First-principles data

compound	system	functional	remark	result
α-cristobalite SiO2(101) slab bearing 4.9 single silanols (≡Si-OH) per square nanometer of surface	band of the Si-O stretch of OH bonded to Si (mixed with the bend of OH bonded to Si; motion of the slab's own bonds; the lower in wavenumber of 2 such; one mode per cell) at the reacting site after the step O-MoCl4* + N2H4 → O-MoCl3(NHNH2)* + HCl (earlier: MoCl5 binds at O-H and loses Cl as HCl), in-plane cell area of 1.6 nm²	r2SCAN+rVV10	not checked against measurements; the product may have lower forms	surface-normal component of the infrared intensity per cell 40 km/mol
initially clean Al(111) surface with F at a coverage of 29.0 × 10¹⁴ cm⁻²	recoil ejection of Al from the surface, kick along the outward normal to the Al atom, which has 6 Al-F and 3 Al-Al bonds to the surface and lies 0.98 Å below the highest atom, 0.83 nm² cell at 0 K, one trajectory after a recoil of 22.91 eV	r2SCAN molecular dynamics	-	restoring force on the aluminum atom at t = 4.28 fs 7.74 eV/Å; restoring force on the aluminum atom at t = 8.94 fs 2.50 eV/Å; restoring force on the aluminum atom at t = 13.04 fs 0.77 eV/Å; restoring force on the aluminum atom at t = 18.05 fs 4.25 eV/Å; restoring force on the aluminum atom at t = 22.48 fs 6.26 eV/Å; restoring force on the aluminum atom at t = 28.44 fs 5.04 eV/Å